First-principles data

At the MACE-MPA-0 (machine-learned potential) level, tetragonal YRh2GaPb (space group P4/nmm) shows an elastic constant C44 of 23.05 GPa, a Poisson's ratio (Hill average) of 0.414, a longitudinal speed of sound in a polycrystal of 3.668 km/s, a transverse speed of sound in a polycrystal of 1.407 km/s and an elastic Debye temperature of 173.7 K.
According to PET-OMat-S (machine-learned potential), WC-type ZrSe (space group P-6m2) has an elastic constant C44 of 112.0 GPa, a Poisson's ratio (Hill average) of 0.228, a longitudinal speed of sound in a polycrystal of 5.577 km/s, a transverse speed of sound in a polycrystal of 3.313 km/s and an elastic Debye temperature of 400.9 K.
According to PET-OMAD-S (machine-learned potential), La5Se4S (space group I4/mmm) has an elastic constant C44 of 3.75 GPa and a Poisson's ratio (Hill average) of 0.392.
According to PET-MAD-S 1.6 (machine-learned potential), tetragonal W5Nb (space group P4/mmm) has an elastic constant C44 of 104.9 GPa, a Poisson's ratio (Hill average) of 0.282, a longitudinal speed of sound in a polycrystal of 4.538 km/s, a transverse speed of sound in a polycrystal of 2.502 km/s and an elastic Debye temperature of 327.4 K.
At the MACE-MPA-0 (machine-learned potential) level, NbMo7 (space group P4/mmm) shows an elastic constant C44 of 81.15 GPa, a Poisson's ratio (Hill average) of 0.341, a longitudinal speed of sound in a polycrystal of 6.717 km/s, a transverse speed of sound in a polycrystal of 3.297 km/s and an elastic Debye temperature of 437.7 K.
According to MACE-MPA-0 (machine-learned potential), tetragonal Zn3FeS4 (space group I-42m) has an elastic constant C44 of 38.10 GPa, a Poisson's ratio (Hill average) of 0.338, a longitudinal speed of sound in a polycrystal of 5.104 km/s, a transverse speed of sound in a polycrystal of 2.523 km/s and an elastic Debye temperature of 310.7 K.
According to MACE-MPA-0 (machine-learned potential), CrRh2 (space group I4/mmm) has an elastic constant C44 of 129.2 GPa, a Poisson's ratio (Hill average) of 0.259, a longitudinal speed of sound in a polycrystal of 5.931 km/s, a transverse speed of sound in a polycrystal of 3.384 km/s and an elastic Debye temperature of 469.5 K.
At the SevenNet-0 (machine-learned potential) level, MgGa2SnO6 (space group R3) shows an elastic constant C44 of 56.98 GPa, a Poisson's ratio (Hill average) of 0.321, a longitudinal speed of sound in a polycrystal of 6.617 km/s, a transverse speed of sound in a polycrystal of 3.401 km/s and an elastic Debye temperature of 512.1 K.
According to DFT-r2SCAN, In4B2As5Sb (space group P3m1) has an elastic constant C44 of 25.43 GPa, a Poisson's ratio (Hill average) of 0.318, a Vickers hardness (empirical estimate) of 3.929 GPa, a longitudinal speed of sound in a polycrystal of 4.202 km/s, a transverse speed of sound in a polycrystal of 2.172 km/s and an elastic Debye temperature of 249.2 K.
According to SevenNet-l3i5 (machine-learned potential), tetragonal BaLaTi2N5 (space group P4/mmm) (on the lattice of BaLaTi2O5) has an elastic constant C44 of 68.82 GPa, a Poisson's ratio (Hill average) of 0.331, a longitudinal speed of sound in a polycrystal of 6.495 km/s, a transverse speed of sound in a polycrystal of 3.267 km/s and an elastic Debye temperature of 455.5 K.
At the PET-OMat-S (machine-learned potential) level, trigonal CoNi4Ru2Al4 (space group P3m1) shows an elastic constant C44 of 37.08 GPa, a Poisson's ratio (Hill average) of 0.366, a longitudinal speed of sound in a polycrystal of 5.709 km/s, a transverse speed of sound in a polycrystal of 2.624 km/s and an elastic Debye temperature of 374.7 K.
According to BLYP, cubic perovskite AgTaO3 has an elastic constant C44 of 64.71 GPa, a Poisson's ratio (Hill average) of 0.301, a longitudinal speed of sound in a polycrystal of 6.077 km/s, a transverse speed of sound in a polycrystal of 3.242 km/s and an elastic Debye temperature of 457.8 K.
At the MACE-MPA-0 (machine-learned potential) level, tetragonal AgPtAu6 (space group I4/mmm) (on the lattice of MgPtAu6) shows an elastic constant C44 of 33.62 GPa, a Poisson's ratio (Hill average) of 0.410, a longitudinal speed of sound in a polycrystal of 3.197 km/s, a transverse speed of sound in a polycrystal of 1.246 km/s and an elastic Debye temperature of 161.7 K.
At the PET-OMat-S (machine-learned potential) level, tetragonal Co2Pt2Cu3 (space group I4mm) shows an elastic constant C44 of 105.3 GPa, a Poisson's ratio (Hill average) of 0.313, a longitudinal speed of sound in a polycrystal of 4.524 km/s, a transverse speed of sound in a polycrystal of 2.362 km/s and an elastic Debye temperature of 336.4 K.
According to DFT-HSE06, trigonal Mo2IrO6 (space group P-3m1) (remark: not the ground state) has an elastic constant C44 of 162.7 GPa and a largest spin moment on one atom of 1.428 μB.
According to DFT-PBEsol, cubic TaPdCuIn (space group F-43m) has an elastic constant C44 of 88.99 GPa and a Poisson's ratio (Hill average) of 0.398.
At the MACE-MPA-0 (machine-learned potential) level, tetragonal ZrTe3 (space group P4/mmm) shows an elastic constant C44 of 1.10 GPa and a Poisson's ratio (Hill average) of 0.419.
At the MACE-MPA-0 (machine-learned potential) level, trigonal Sr3NiNb2O9 (space group P-3m1) shows an elastic constant C44 of 70.16 GPa, a Poisson's ratio (Hill average) of 0.281, a longitudinal speed of sound in a polycrystal of 6.579 km/s, a transverse speed of sound in a polycrystal of 3.630 km/s and an elastic Debye temperature of 509.0 K.
At the PET-OMAD-S (machine-learned potential) level, tetragonal Ta4V5 (space group I4/mmm) shows an elastic constant C44 of 17.45 GPa, a Poisson's ratio (Hill average) of 0.423, a longitudinal speed of sound in a polycrystal of 4.178 km/s, a transverse speed of sound in a polycrystal of 1.530 km/s and an elastic Debye temperature of 209.2 K.
At the vdW-DF3-opt2 level, tetragonal Sr4CuAuBi2 (space group P4/mmm) shows an elastic constant C44 of 17.96 GPa, a Poisson's ratio (Hill average) of 0.256, a longitudinal speed of sound in a polycrystal of 3.095 km/s, a transverse speed of sound in a polycrystal of 1.772 km/s and an elastic Debye temperature of 187.5 K.
At the SevenNet-0 (machine-learned potential) level, tetragonal Co2PdNi9 (space group P4/mmm) shows an elastic constant C44 of 106.0 GPa, a Poisson's ratio (Hill average) of 0.354, a longitudinal speed of sound in a polycrystal of 5.788 km/s, a transverse speed of sound in a polycrystal of 2.752 km/s and an elastic Debye temperature of 411.4 K.
According to PET-OMat-S (machine-learned potential), Au2CuIn4 (space group R-3m) has an elastic constant C44 of 21.18 GPa, a Poisson's ratio (Hill average) of 0.399, a longitudinal speed of sound in a polycrystal of 2.953 km/s, a transverse speed of sound in a polycrystal of 1.212 km/s and an elastic Debye temperature of 143.8 K.
According to PET-OMat-S (machine-learned potential), V2Au3Zn (space group P4/mmm) (remark: not the ground state) has an elastic constant C44 of 66.71 GPa, a Poisson's ratio (Hill average) of 0.345, a longitudinal speed of sound in a polycrystal of 3.739 km/s, a transverse speed of sound in a polycrystal of 1.820 km/s and an elastic Debye temperature of 241.6 K.
At the PET-OMAD-S (machine-learned potential) level, tetragonal LiCdBN2 (space group I-4m2) shows an elastic constant C44 of 8.34 GPa, a Poisson's ratio (Hill average) of 0.399, a longitudinal speed of sound in a polycrystal of 5.318 km/s, a transverse speed of sound in a polycrystal of 2.181 km/s and an elastic Debye temperature of 300.6 K.